When a neutral lithium-on-arsenic antisite (Li_As) in BaLi2As2 [I4/mmm, #139] (calculated in a cell of 45 atoms) is calculated with DFT (LDA), the calculated occupied-unoccupied gap is 0.025 eV.

When the (001) facet of FeNbGe [Pnma, #62] (10.5 Å slab) is calculated with PBEsol+SOC (remark: doubtful: it includes the strain energy of another functional's geometry), the E_surf is 2.9 J/m^2.

When a (101) film of Nb2Co (about 10 Å thick, with Ni for the outermost Co) is calculated with DFT-r2SCAN, the electronic density of states near the Fermi level (within about 0.2 eV) is 1.120 states/eV per atom.

When AlIn2GaP3Sb [Pm] is calculated with DFT-PBEsol, the orientationally averaged effective hole mass (harmonic average) is 0.137 m_e, the Hill-averaged shear modulus GH is 34.42 GPa, the Hill Young's modulus EH is 88.04 GPa, the largest normal-mode wavenumber at the simulation cell's Brillouin-zone center is 403.4 1/cm, the enthalpy of mixing ΔH_mix from the Amm2 end members In3GaP3Sb and Al3GaP3Sb is 4.604 meV per atom and the Poisson's ratio νH in the Hill approximation is 0.279.

We ran DFT-HSE06 on substitutional chlorine on the tellurium site (Cl_Te) (3-fold site) in Fe3Te4 [R-3, #148] (1 of 16 replaced) (remark: doubtful: the cells may be in different spin or electronic states, so their differences needn't come from the stated change) and found that its net spin magnetization integrated over the cell is 29.67 μB and its maximum spin magnetic moment on a single atom is 3.028 μB.

We ran PBE0 on ZnMnIn2F6 [Fm-3m, #225] and found that its calculated max. energy gap near EF is 4.415 eV, its calculated occupied-unoccupied gap is 4.415 eV and its maximum spin magnetic moment on a single atom is 4.465 μB.

We ran HSE06+D3 on BiTeSeCl4 [P-1] and found that its V/N is 33 Å³ per atom.

We ran MACE-MPA-0 (machine-learned potential) on Ni3MnBa4As4N2 [P1, #1] (remark: doubtful: the cell and its end members may not have kept one structure) and found that its enthalpy of mixing ΔH_mix from the C2/m end members Ba2Ni2As2N and Ba2Mn2As2N is -30.90 meV per atom.